Calculated properties

When Ag5Cu3 (No. 107) is calculated with DFT-HSE06, the density of states within about 0.2 eV of the Fermi energy is 0.214 states/eV per atom.
We ran DFT-PBEsol on a thin (001)-oriented layer of Zr3Sn (thickness ≈ 10 Å, Ge substituted for the outermost Sn) and found that its density of states within about 0.2 eV of the Fermi energy is 1.280 states/eV per atom.
When the Ti3WAl2C2 (11-20) surface (No. 156) (thickness t = 6.0 Å) is calculated with DFT-HSE06, the density of states within about 0.2 eV of the Fermi energy is 0.364 states/eV per atom.
When the VCr2Mn3 (110) surface (No. 123) (thickness t = 9.9 Å) is calculated with BEEF-vdW, the density of states within about 0.2 eV of the Fermi energy is 1.112 states/eV per atom.
We ran DFT-r2SCAN on the SrPd2In (10-10) surface (No. 194) (thickness t = 7.9 Å) (remark: doubtful) and found that its density of states within about 0.2 eV of the Fermi energy is 0.507 states/eV per atom.
We ran DFT-PBEsol on a thin (10-10)-oriented layer of Sr2NiCu (film thickness ~7 Å, plane indexed on the ordered lattice, Ag replacing the outermost Cu atoms) (remark: doubtful) and found that its density of states within about 0.2 eV of the Fermi energy is 0.727 states/eV per atom.
We ran vdW-DF-C09 on LaNi2GeN (Cmcm) and found that its density of states within about 0.2 eV of the Fermi energy is 0.584 states/eV per atom.
When the ZrCo2P2 (11-20) surface (No. 164) (thickness t = 3.6 Å) is calculated with DFT-PBEsol, the density of states within about 0.2 eV of the Fermi energy is 1.178 states/eV per atom.
We ran DFT-PBEsol on the Mn2Co2SiGe (11-20) surface (No. 187) (thickness t = 7.9 Å) and found that its density of states within about 0.2 eV of the Fermi energy is 0.881 states/eV per atom, its spin polarization near the Fermi level is -6.20 % and its largest atomic spin magnetic moment is 2.644 μB.
We ran HSE12s on the TiTa2NbC4 (100) surface (No. 119) (thickness t = 6.6 Å) and found that its density of states within about 0.2 eV of the Fermi energy is 0.254 states/eV per atom.
When the (010) surface of MgGa5 (C2/m) (8.0 Å film) is calculated with DFT-HSE06, the density of states within about 0.2 eV of the Fermi energy is 0.332 states/eV per atom.
We ran DFT-PBEsol on a thin (100)-oriented layer of CaFeNiAs2 (thickness ≈ 8 Å, P substituted for the outermost As) and found that its density of states within about 0.2 eV of the Fermi energy is 0.720 states/eV per atom, its spin polarization near the Fermi level is -10.72 % and its largest atomic spin magnetic moment is 1.503 μB.
We ran DFT-r2SCAN on the Zr3RhGa5 (10-10) surface (No. 189) (thickness t = 22.9 Å) and found that its density of states within about 0.2 eV of the Fermi energy is 0.332 states/eV per atom.
We ran N12 on uranium trisilicide (No. 221) and found that its density of states within about 0.2 eV of the Fermi energy is 0.818 states/eV per atom and its ⟨vF⟩ is 3.945 10⁵ m/s.
We ran r²SCAN+SOC on the (100) surface of La4InTe3 (I4/mmm) (16.0 Å film) and found that its density of states within about 0.2 eV of the Fermi energy is 0.424 states/eV per atom.
When the AgCu3 (001) surface (No. 74) (thickness t = 7.4 Å) is calculated with DFT-PBEsol (remark: doubtful), the density of states within about 0.2 eV of the Fermi energy is 0.394 states/eV per atom.
We ran DFT-r2SCAN on Ba2SrPd (No. 71) and found that its density of states within about 0.2 eV of the Fermi energy is 0.626 states/eV per atom.
When CaRh2Si2 (No. 139) is calculated with SCAN+rVV10, the density of states within about 0.2 eV of the Fermi energy is 0.284 states/eV per atom.
We ran optB86b-vdW on a (100) film of Pt4In (about 9 Å thick ({310} on the underlying cubic axes), with Ir for the outermost Pt) and found that its density of states within about 0.2 eV of the Fermi energy is 1.316 states/eV per atom.
We ran BEEF-vdW on the TiNiSi (10-10) surface (No. 189) (thickness t = 5.2 Å) and found that its density of states within about 0.2 eV of the Fermi energy is 1.204 states/eV per atom.
We ran r²SCAN+rVV10 on a 2D sheet of WReO6 (No. 38) (1-layer) and found that its density of states within about 0.2 eV of the Fermi energy is 0.298 states/eV per atom.
We ran DFT-HSE06 on TiRuRhZn (No. 99) and found that its density of states within about 0.2 eV of the Fermi energy is 0.364 states/eV per atom and its ⟨vF⟩ is 5.604 10⁵ m/s.
When the Mg2Pt4Pd2B (101) surface (No. 139) (thickness t = 13.9 Å) is calculated with DFT-HSE06 (remark: doubtful), the density of states within about 0.2 eV of the Fermi energy is 0.274 states/eV per atom.
When the TiPdAu (100) surface (No. 107) (thickness t = 8.3 Å) is calculated with DFT-PBEsol, the density of states within about 0.2 eV of the Fermi energy is 1.139 states/eV per atom.
We ran DFT-HSE06 on the Sr6PtBi2 (10-10) surface (No. 189) (thickness t = 7.6 Å) and found that its density of states within about 0.2 eV of the Fermi energy is 0.481 states/eV per atom.
We ran SCAN+rVV10 on the BaSc2As2 (101) surface (No. 139) (thickness t = 4.2 Å) and found that its density of states within about 0.2 eV of the Fermi energy is 1.444 states/eV per atom.
When a thin (100)-oriented layer of Hf3Al2 (thickness ≈ 11 Å, Ga substituted for the outermost Al) is calculated with DFT-r2SCAN, the density of states within about 0.2 eV of the Fermi energy is 0.964 states/eV per atom.
We ran DFT (LDA) on LaRhGe (No. 12) and found that its density of states within about 0.2 eV of the Fermi energy is 0.490 states/eV per atom.
When the (001) surface of BaCuSnSb (Cmcm) (12.0 Å film) is calculated with DFT-r2SCAN, the density of states within about 0.2 eV of the Fermi energy is 0.450 states/eV per atom.
We ran DFT-PBEsol on the HfTi4C5 (110) surface (No. 139) (thickness t = 8.7 Å) and found that its density of states within about 0.2 eV of the Fermi energy is 0.177 states/eV per atom.
We ran DFT-HSE06 on a thin (100)-oriented layer of Ta8Pd (thickness ≈ 10 Å, Nb substituted for the outermost Ta) and found that its density of states within about 0.2 eV of the Fermi energy is 0.719 states/eV per atom.
When the chromium aluminum carbide (11-20) surface (No. 160) (thickness t = 8.4 Å) is calculated with DFT-PBEsol, the density of states within about 0.2 eV of the Fermi energy is 0.756 states/eV per atom, the spin polarization near the Fermi level is 23.13 % and the largest atomic spin magnetic moment is 1.891 μB.